{"formula": "ordered Hf0.5Zr0.5N", "sg": "I4_1/amd, no. 141", "xc": "r2SCAN meta-GGA", "D_calc [g/cm3]": 10.45, "energy above the convex hull of competing phases [meV per atom]": 57, "cohesive energy per atom [eV per atom]": 7.32, "density of states at the Fermi energy [per eV per atom]": 0.31}
{"formula": "Li3Ti4NbO12", "sg": "R3", "xc": "r2SCAN meta-GGA", "D_calc [g/cm3]": 4.10, "energy above the convex hull of competing phases [meV per atom]": 14, "cohesive energy per atom [eV per atom]": 6.24}
{"formula": "Ag3Ge5P6", "sg": "I-43m, no. 217", "xc": "r2SCAN+rVV10", "D_calc [g/cm3]": 5.29, "energy above the convex hull of competing phases [meV per atom]": -16, "cohesive energy per atom [eV per atom]": 3.70}
{"formula": "1T-PtS2", "sg": "P-3m1, no. 164", "xc": "r2SCAN+rVV10", "D_calc [g/cm3]": 7.68, "energy above the convex hull of competing phases [meV per atom]": -98, "cohesive energy per atom [eV per atom]": 4.54, "measured": "density = 7.85 g/cm³ (hexagonal, 298 K), cohesive energy = 4.25 eV per atom (heats of formation)"}
{"formula": "Cd3Ga2As2Se2S", "sg": "Cm", "xc": "r2SCAN meta-GGA", "D_calc [g/cm3]": 5.33, "energy above the convex hull of competing phases [meV per atom]": 26, "cohesive energy per atom [eV per atom]": 2.89}
{"formula": "Zr4N3Cl2", "sg": "P-3m1, no. 164", "xc": "r2SCAN+D4", "D_calc [g/cm3]": 5.81, "energy above the convex hull of competing phases [meV per atom]": 41, "density of states at the Fermi energy [per eV per atom]": 0.37}
{"formula": "NbTiO3N", "sg": "C2/m, no. 12", "xc": "r2SCAN+U", "D_calc [g/cm3]": 4.57, "energy above the convex hull of competing phases [meV per atom]": 56}
{"formula": "AlSc3B5", "sg": "P-62m, no. 189", "xc": "r2SCAN+rVV10", "D_calc [g/cm3]": 3.49, "cohesive energy per atom [eV per atom]": 5.98, "density of states at the Fermi energy [per eV per atom]": 0.293}
{"formula": "Bi4Rb4O11F", "sg": "I4/mmm, no. 139", "xc": "r2SCAN+rVV10", "D_calc [g/cm3]": 7.45, "energy above the convex hull of competing phases [meV per atom]": 41, "cohesive energy per atom [eV per atom]": 3.70, "density of states at the Fermi energy [per eV per atom]": 0.05}
{"formula": "TiZrSc2YN5", "sg": "R3m, no. 160", "xc": "r2SCAN meta-GGA", "D_calc [g/cm3]": 5.51, "energy above the convex hull of competing phases [meV per atom]": 56, "density of states at the Fermi energy [per eV per atom]": 0.25}
{"formula": "RuMgGdB6", "sg": "P2/m, no. 10", "xc": "r2SCAN meta-GGA", "D_calc [g/cm3]": 6.31, "energy above the convex hull of competing phases [meV per atom]": 129, "cohesive energy per atom [eV per atom]": 5.90, "density of states at the Fermi energy [per eV per atom]": 0.17}
{"formula": "Y12Cu5Sn", "sg": "Immm", "xc": "r2SCAN meta-GGA", "D_calc [g/cm3]": 5.34, "energy above the convex hull of competing phases [meV per atom]": 18, "cohesive energy per atom [eV per atom]": 4.26, "density of states at the Fermi energy [per eV per atom]": 0.79}
{"formula": "ordered Mg0.25Cd0.5Zn0.25Sb", "sg": "P2_1, no. 4", "xc": "r2SCAN meta-GGA", "D_calc [g/cm3]": 5.96, "energy above the convex hull of competing phases [meV per atom]": 32, "cohesive energy per atom [eV per atom]": 2.09}
{"formula": "PdSnS", "sg": "P213", "xc": "r2SCAN+rVV10", "D_calc [g/cm3]": 7.36, "energy above the convex hull of competing phases [meV per atom]": -27, "cohesive energy per atom [eV per atom]": 4.23}
{"formula": "Ca3InO", "sg": "Pm-3m", "xc": "r2SCAN meta-GGA", "D_calc [g/cm3]": 3.63, "energy above the convex hull of competing phases [meV per atom]": -7, "density of states at the Fermi energy [per eV per atom]": 0.62}
{"formula": "ZnBe3Se4", "sg": "P-43m", "xc": "r2SCAN meta-GGA", "D_calc [g/cm3]": 4.57, "energy above the convex hull of competing phases [meV per atom]": 25, "cohesive energy per atom [eV per atom]": 3.76}
{"formula": "KPbAs", "sg": "Pnma", "xc": "r2SCAN+rVV10", "D_calc [g/cm3]": 5.45, "energy above the convex hull of competing phases [meV per atom]": 50, "cohesive energy per atom [eV per atom]": 2.77}
{"formula": "BaPbTi2O6", "sg": "I4mm", "xc": "r2SCAN meta-GGA", "D_calc [g/cm3]": 6.83, "energy above the convex hull of competing phases [meV per atom]": 4, "cohesive energy per atom [eV per atom]": 6.08}
{"formula": "MoSb2O6", "sg": "Aea2, no. 41", "xc": "r2SCAN meta-GGA", "D_calc [g/cm3]": 5.59, "energy above the convex hull of competing phases [meV per atom]": 24, "cohesive energy per atom [eV per atom]": 4.79}
{"formula": "Ag7CuI8", "sg": "F-43m", "xc": "r2SCAN+rVV10", "D_calc [g/cm3]": 5.69, "energy above the convex hull of competing phases [meV per atom]": 28, "cohesive energy per atom [eV per atom]": 2.60}
{"formula": "AgO", "sg": "C2/c", "xc": "DFT (PBEsol)", "D_calc [g/cm3]": 7.01, "energy above the convex hull of competing phases [meV per atom]": 47, "density of states at the Fermi energy [per eV per atom]": 0.11, "measured": "AgO (P21/c): density = 7.5 g/cm³ (298 K)"}
{"formula": "calcite-type AlBO3", "sg": "R-3c, no. 167", "xc": "r2SCAN meta-GGA", "D_calc [g/cm3]": 3.60, "energy above the convex hull of competing phases [meV per atom]": 2, "cohesive energy per atom [eV per atom]": 6.62}
{"formula": "Ir2B", "sg": "P6_3/mmc, no. 194", "xc": "r2SCAN meta-GGA", "D_calc [g/cm3]": 18.48, "energy above the convex hull of competing phases [meV per atom]": 47, "cohesive energy per atom [eV per atom]": 6.97, "density of states at the Fermi energy [per eV per atom]": 0.60}
{"formula": "SrPo4Te3", "sg": "P3_121, no. 152", "xc": "r2SCAN+rVV10", "D_calc [g/cm3]": 7.35, "energy above the convex hull of competing phases [meV per atom]": 27, "cohesive energy per atom [eV per atom]": 2.88}